Q: What does r2SCAN give for BiAl2Au10 (Fmmm, No. 69)?
A: The average Au Bader charge is -0.50 e, the average Al Bader charge is 2.10 e and the average Bi Bader charge is 0.83 e.

Q: What does r2SCAN give for V3AuN (Cmmm)?
A: The V–N nearest-neighbor distance is 1.97 Å and the V–Au nearest-neighbor distance is 2.79 Å.

Q: What does r2SCAN give for Au2RhY5 (Pbam, No. 55)?
A: The EFG Vzz (Rh) is 20.7 ×10²¹ V/m² and the asymmetry parameter of the electric field gradient at Rh is 0.56.

Task: estimate the r2SCAN result for PaC (Fm-3m).
Answer: imaginary part of the interband dielectric function at 3 eV 9.5 and imaginary part of the interband dielectric function at 5 eV 9.9